| Crystal | Symmetry | Theory | ħω_p (Drude) [eV] |
|---|---|---|---|
| CoSnGe | F-43m | r2SCAN, from the optical spectrum | 5.23 |
| In5Sn2Bi5 | C2/m | r2SCAN+rVV10, from the optical spectrum | 5.92 |
| Sr3Zn8 | Immm | r2SCAN, from the optical spectrum | 4.76 |
| YAu2Si2 | I4/mmm | r2SCAN, from the optical spectrum | 4.99 |